{"compound": "In4TeSeS2", "space_group": "No. 156", "method": "PBE+D3(BJ)", "lattice constant a [Å]": 4.033, "lattice constant c [Å]": 33.21, "density [g/cm³]": 5.181, "mean distance to the nearest neighbour [Å]": 2.649, "shortest distance from In to its first shell of neighbours [Å]": 2.567, "longest distance from In to its first shell of neighbours [Å]": 2.807}
{"compound": "Na2NiO6", "space_group": "R-3", "system": "on the lattice of Na2PdO6", "method": "PBE", "density of states within about 0.2 eV of the Fermi level [states/eV per atom]": 0.653, "spin polarisation near the Fermi level [%]": -63.71, "largest spin moment on one atom [μB]": 0.855}
{"compound": "CoRu", "space_group": "No. 65", "method": "r2SCAN", "remark": "doubtful: it relaxed to a cell whose proportions differ from the given one's by over 8%", "density of states within about 0.2 eV of the Fermi level [states/eV per atom]": 0.895, "mean Fermi velocity [10⁵ m/s]": 4.855, "spin polarisation near the Fermi level [%]": -34.44, "largest spin moment on one atom [μB]": 2.183, "energy relative to the CuPt type structure [meV/atom]": 35.08}
{"compound": "InGa3Se4", "space_group": "P3m1", "system": "-1.5% biaxial strain in the (0001) plane, other dimensions held", "method": "PBEsol+D3", "hole mass (harmonic mean over directions) [m_e]": 0.197, "energy relative to the unstrained cell [meV/atom]": 4.527, "mean in-plane stress, positive in tension [GPa]": -1.906}
{"compound": "AlAuPt10P2", "space_group": "No. 47", "system": "+2.25% (001) biaxial strain, out-of-plane dimension fixed", "method": "PBE", "mean distance to the nearest neighbour [Å]": 2.544, "shortest distance from Au to its first shell of neighbours [Å]": 2.922, "longest distance from Au to its first shell of neighbours [Å]": 2.959}
{"compound": "Co2RuSi6", "space_group": "No. 139", "method": "PET-OMat-S (machine-learned potential)", "volume [Å³ per atom]": 13.7}
{"compound": "SnTaSe2S2", "system": "nanosheet", "method": "PBEsol", "work function [eV]": 5.19}
{"compound": "Pb2Ni8CoHo", "space_group": "No. 141", "method": "PBE", "lattice constant a [Å]": 10.12, "lattice constant c [Å]": 6.796}